Calculated properties

compound  symmetry  case  functional  remark  result
silicon (100) surface in the 2×1 reconstruction with one hydrogen atom at each end of every dimer  -  etch step (*Si)2(*SiH)Si• + Cl2(g) → (*Si)2(*SiH)SiCl + Cl(g) (the dangling bond taking Cl from Cl2), periodic slab with a lateral area of 1.18 nm²  HSE06-D3(BJ)//r²SCAN+rVV10  not checked against measurements; other bonds change too  E_des of the gaseous product 1.90 eV
HfZrO4  Pc  Al on Zr's site next to Ga on Hf's site, polar orthorhombic phase, Hf and Zr in alternate (001) planes, charge -2  DFT-r2SCAN  such values missed their lab check  initial-state O 1s core-level binding energy shift relative to the pristine crystal for an atom 4.4 Å from the defect center -0.77 eV
NiAl  Pm-3m  adsorbed atomic O on the (110) surface, unreconstructed, with the step along [1-11], on the vicinal (5 4 -1) surface with terraces 10.5 Å wide, one O per 9.9 Å of step, with O at the step, bonded to 1 Al of the step's edge, 1 Al of the step's foot and 1 Ni of the step's edge  DFT-PBEsol  converged only to about 0.04 eV  work function change relative to the clean surface 0.05 eV
amorphous In-Ga-O with In:Ga = 2:1  -  O atom (bonded to 1 In and 2 Ga; 3.28 Å from the defect) at an O vacancy holding one H (charge -1; as H on metal; the missing O was bonded to 2 In and 2 Ga; nearest metals In at 1.9 Å, Ga at 2.1 Å, In at 2.2 Å, Ga at 2.3 Å and Ga at 3.4 Å)  DFT-r2SCAN  such values missed their lab check; a learned potential made the glass; it may ionize in a larger cell; metals trap two of the electrons, and in HSE06 such forms are almost never as stable as charge +1; includes a lasting rearrangement of the glass  C_Q(¹⁷O) 3.38 MHz; ηQ 0.58
gas-phase ion-pair formation e⁻ + Te(OH)(OtBu) → Te(OtBu)⁺ + OH⁻ + e⁻  -  -  CCSD(T)//ωB97X-D3(BJ)  not checked against measurements  thermodynamic threshold energy at 0 K 9.07 eV
low quartz (silica)  -  Na–Ge complex (Na_i–Ge_Si), charge 0, spin 1/2, about C1 symmetry, nucleus: O with 1 Si at 1.60 Å, 1 Ge at 1.84 Å and 1 Na at 2.34 Å, 1.84 Å from the atom with the most spin  r²SCAN on HSE06 geometries  this charge is never the stable one  CQ(¹⁷O) -5.39 MHz; net spin within the atom's Voronoi cell 0.025 electrons
Hf–O bond cleavage in Hf(OH)3-OHf(OH)3 (a cluster model of HfO2) by HF in aqueous solution  -  2 additional explicit waters, etchant concentration 1 mol/L, via initial coordination of the entering group to the metal  ωB97M-V/C-PCM//B3LYP-D4  this method missed its lab check; the metal has fewer neighbors than in many solids, so may react far more easily than its film; the metal may hold too few waters; ωB97M-V's barriers on metals are below measured ones; forms with a further bridge, which can be much lower, were left out  Gibbs energy of activation at 25 °C taken as the largest increase from the reactants or any preceding minimum 79.6 kJ mol⁻¹; log10 of the Eyring rate constant per bond (s⁻¹) at 25 °C and 1 M etchant -1.2
GaSb (space group F-43m) doped with 5.5×10²⁰ cm⁻³ Mg occupying 3.12% of the Ga sublattice  -  neutral dopants in a periodic supercell, lattice constants fixed at the undoped r2SCAN+rVV10 values, without SOC  LAK on r²SCAN geometries  the same calculation in HSE06 missed its lab check  optical band gap widening 0.470 eV; hole Drude effective mass 0.337 m_0; bare plasma energy 1.50 eV
clean Ge(001)-(2×1) surface  -  band of the rock of AsH2 bonded to Ge (one mode per cell) at the reacting site after the step AsH3(g) → AsH2* + H* (at the two atoms of one dimer (bare Ge and bare Ge)), lateral cell size 2.6 nm²  DFT-PBEsol  not checked against measurements; the product may have lower forms  IR band intensity per simulation cell (electric field along the surface normal) 2.0 km/mol
elementary step HCOOH* ⟶ COOH* + H* on a Ru(0001) surface precovered with 2,4-dimethylpentadienyl (C7H11) at 1.3 nm⁻²  -  1.59 nm² cell, dmpd: 2,4-dimethylpentadienyl  harmonic transition-state theory on r²SCAN+rVV10//rev-vdW-DF2  the same calculation in rev-vdW-DF2 missed its lab check on clean surfaces' barriers; the saddle has no imaginary mode on a rigid slab; any barrier to entering the layer is left out  log10 of the reactive sticking coefficient at 300 °C, neglecting site blocking by the layer 0.0
freestanding GaSe monolayer with one Se atom replaced by CH  -  -  r²SCAN+rVV10  not checked against measurements  formation energy when neutral (from graphite, H2 gas and solid Se) 2.94 eV
oxidative addition reaction Ir(CH2CHCH2)(CO)2 + CH3CH2I → Ir(CH2CHCH2)(C2H5)I(CO)2 in the gas phase  -  -  PW6B95-D3(BJ)//ωB97X-D3(BJ)  the same calculation in ωB97M-V missed its lab check on transition metals' reaction enthalpies; the path may end in a higher isomer of the product  ΔHr(T = 298 K) -76.8 kJ mol⁻¹
indium- and molybdenum-doped TiO2 anatase (2 In and 1 Mo in place of titanium in 16 formula units)  -  relaxed to zero stress, lowest-energy configuration sampled, SG C2, axes as in ideal anatase, a ≤ b  r²SCAN+rVV10  not checked against measurements; functionals disagree on whether it's polar; includes local shifts around the defects  average polar displacement of Ti along a 0.007 Å; polar displacement parallel to b averaged over titanium sites 0.007 Å; mean Ti polar displacement along the c axis 0.000 Å
β-Si3N4(0001) with NH2 at 6.0 × 10¹⁴ cm⁻² and NH at 6.0 × 10¹⁴ cm⁻²  -  reaction N-H* + AlH3(NEtMe2) → N-AlH2(NEtMe2)* + H2 (first ligand exchange), periodic cell with a 1.50 nm² cross section  transition-state theory on r²SCAN+rVV10  this method missed its lab check on barriers  common logarithm of the rate coefficient in s⁻¹ for reaction from the adsorbed state at T = 100 °C 0.2; common logarithm of the rate coefficient in s⁻¹ for reaction from the adsorbed state at T = 200 °C 2.9; common logarithm of the rate coefficient in s⁻¹ for reaction from the adsorbed state at T = 300 °C 4.7; common logarithm of the rate coefficient in s⁻¹ for reaction from the adsorbed state at T = 400 °C 5.9
amorphous phase of In-Ga-Zn-O with 1:4:1 cation stoichiometry  -  O atom (bonded to 1 Ga and 3 Zn; 3.67 Å from the defect) at interstitial H (charge +1; as a hydroxyl; nearest metals Ga at 2.3 Å, Ga at 2.4 Å, Ga at 2.7 Å, Ga at 3.0 Å and Ga at 3.0 Å)  DFT-r2SCAN  not checked against measurements; a learned potential made the glass; without the cell's charged background, about 0.2 eV higher per unit of positive charge; with the core hole its sign may differ  ΔEB(O 1s, initial state) with respect to the pristine-film O average 0.17 eV; initial-state O 1s core-level shift (CLS) from the same atom's binding energy in the pristine structure 0.03 eV
aqueous conversion of [Ce(SO3)(H2O)7]⁺ (capped square antiprismatic, doublet, ligand bound by 2 O) to [Ce(SO3)(H2O)6]⁺ (dodecahedral, doublet, ligand bound by 2 O)  -  balanced by liquid water; ligand, in any protonation state: sulfite  LC-ωPBE-D3(BJ)/SMD//B3LYP-D4 with no outer waters  not checked against measurements  ΔG⦵ at 25 °C -4.6 kJ mol⁻¹
monoclinic ZrO2  P21/c  C on O's site next to N on O's site, charge +2, spin 1/2, on the O site with 3 Zr at a mean 2.09 Å and the O site with 3 Zr at a mean 2.09 Å, about C1 symmetry, nucleus: Zr with 5 O at 2.06 to 2.18 Å, 1 N at 2.28 Å and 1 C at 2.29 Å, 2.29 Å from the atom with the most spin  DD-PBE0 on HSE06 geometries  -  net spin within the atom's Voronoi cell 0.177 electrons
amorphous Ga-Zn-O with Ga:Zn = 1:2  -  O atom (neighbours Ga at 1.84 Å (which has 4 O), Zn at 1.91 Å (3 O), Zn at 1.92 Å (4 O); 3.41 Å from the defect) at an O vacancy (charge +2; the missing O was bonded to 1 Ga and 3 Zn; nearest metals Zn at 2.3 Å, Zn at 2.8 Å, Zn at 3.3 Å, Zn at 3.3 Å and Zn at 3.6 Å), broadened by 1 eV, energy scale aligned to the experimental peak of ZnO  r²SCAN with half a core hole  such values missed their lab check; a learned potential made the glass; includes a lasting rearrangement of the glass  O K-edge XANES onset energy at σ = 0.25 Mb 532.25 eV; center of gravity of the O K-edge absorption from 528 to 548 eV 539.03 eV; energy of the 1st of 4 peaks in the oxygen K-edge X-ray absorption spectrum 534.5 eV; energy of the 2nd of 4 maxima in the oxygen K-edge X-ray absorption spectrum 538.1 eV; O K-edge photoabsorption peak location (no. 3 of 4) 543.4 eV; X-ray absorption peak energy Ep (O K edge, 4th of 4 peaks) 546.6 eV
bare cubic TaN(100), distorted  -  reaction BH3 → BH2* + H* (dissociative adsorption), 1.54 nm² slab cell  r²SCAN+rVV10  its electronic state is in doubt; the ideal slab's distortion is peculiar to this cell  Bader charge of the reacting B atom at the transition state 1.55 e; Bader charge of the reacting H atom at the transition state -0.42 e
HfSiO4  I41/amd  La on Hf's site next to La on Hf's site, charge -1, spin 1/2, about C2h symmetry, nucleus: O with 1 Si at 1.61 Å, 1 Hf at 2.16 Å and 1 La at 2.27 Å, 4.18 Å from the atom with the most spin, mean of 2 alike  DFT-HSE06  the sign means little, as η is near 1  CQ(¹⁷O) -2.56 MHz; quadrupolar asymmetry parameter ηQ 0.93
pristine (101) facet of anatase TiO2  -  surface O atom (bonded to 3 Ti, and to Ti of the adsorbate; 0.5 Å below the adsorbate-free surface's top heavy atom) beside the adsorbed product of the step Ti(OiPr)4 → Ti(OiPr)3* + OiPr*, surface coverage 0.86 nm⁻²  r²SCAN on r²SCAN+rVV10 geometries  the product may have lower forms  Bader effective charge of oxygen in the ground state -1.26 e; Bader charge on O in the core-hole state, including the charge of the hole -0.81 e
O out-diffusion at the Ir(111) surface  -  O coverage 15.5 nm⁻² (9 per cell), least strongly bound atom, lowest-energy site at depth 2.15–4.3 Å → lowest-energy subsurface site at depth ≤ 2.15 Å, others stay on the surface  rev-vdW-DF2 + harmonic transition-state theory  not checked against measurements; a lower route may have been missed; the saddle leads to a state with a displaced host atom  rate constant at 200 °C expressed as log₁₀(k/s⁻¹) -12.8; rate constant at 300 °C expressed as log₁₀(k/s⁻¹) -8.2; rate constant at 400 °C expressed as log₁₀(k/s⁻¹) -5.1
2H-MoTe2 (P63/mmc) with P on 1% of the Te sites (2.6×10²⁰ cm⁻³)  -  bulk layered crystal, periodic array of neutral dopants, at the undoped r2SCAN+rVV10 lattice, no spin-orbit coupling  r²SCAN on r²SCAN+rVV10 geometries  not checked against measurements  Ec(K) − E_CBM in the undoped host 0.138 eV; change upon doping in the energy offset of the K conduction valley from the CBM -0.020 eV; Ev − Ev,K (undoped host) 0.071 eV
(111)-oriented bixbyite Y2O3 with a clean surface  -  reaction YCl3(PEt3)* + 3 H* (on O) → Y vacancy holding 3 H + YCl3(PEt3)(g) at a top Y atom (originally bonded to 5 O), lateral cell area of 1.94 nm²  rev-vdW-DF2//r²SCAN+rVV10  not checked against measurements; a state may be metastable  energy to desorb the etch product 6.04 eV